Calculated properties

1. orthorhombic PbSnS2 (Amm2), -1% biaxial strain in the (001) plane: rSCAN (remark: doubtful) harmonic average of the effective mass of holes over crystal directions 0.211 mₑ
2. rhombohedral ordered Sn2.5Si0.5N4 (R-3m), on the lattice of Sn5GeN8: AK13 harmonic average of the effective mass of holes over crystal directions 0.947 mₑ
3. C6H18Si2Se (C2/c): r2SCAN+rVV10 (remark: doubtful) harmonic average of the effective mass of holes over crystal directions 6.213 mₑ
4. NaSrSbCl6 (P312): DFT-PBEsol harmonic average of the effective mass of holes over crystal directions 1.322 mₑ, Hill-averaged shear modulus G_H 6.58 GPa, Young's modulus (Voigt–Reuss–Hill average) 17.55 GPa, C11 32.34 GPa, C12 18.77 GPa
5. trigonal BeZn2Se2Te (P3m1), +0.75% biaxial strain in the (10-10) plane: TM harmonic average of the effective mass of holes over crystal directions 0.332 mₑ
6. trigonal Gd2CN2O2 (P-3m1), +0.75% biaxial strain in the (0001) plane: DFT-PBEsol harmonic average of the effective mass of holes over crystal directions 2.689 mₑ, largest atomic spin magnetic moment 6.853 μ_B, strain energy per atom 0.994 meV per atom, mean in-plane stress (negative in compression) 1.476 GPa
7. tetragonal CHN, at 2 GPa: r2SCAN+rVV10 (remark: doubtful) harmonic average of the effective mass of holes over crystal directions 2.071 mₑ
8. rhombohedral Al7As3Sb4 (R3), on the lattice of Ga7As3Sb4: DFT-r2SCAN harmonic average of the effective mass of holes over crystal directions 0.241 mₑ